rhombohedral Cd5S4Se [R-3m] | r²SCAN | atomic volume: 20.8 Å³ per atom